Calculated properties

Calculations on the ligand transfer F* + HBr → Br* + HF, which hands Br to a top Si atom (originally bonded to 3 O and 1 F) on α-cristobalite SiO2(101) with an F coverage of 4.9 nm⁻² (simulation cell with a 1.63 nm² cross-section parallel to the surface) with RPBE//r2SCAN+rVV10 (remark: not checked against measurements) yield an E_ads before reaction (negative = bound) of 0.10 eV, an overall reaction energy, separated reactants to separated products of 0.60 eV, a reaction energy to the adsorbed products, referenced to the separated reactants, excluding desorption of 0.68 eV and a desorption energy (E_des) of the gas-phase product of -0.07 eV.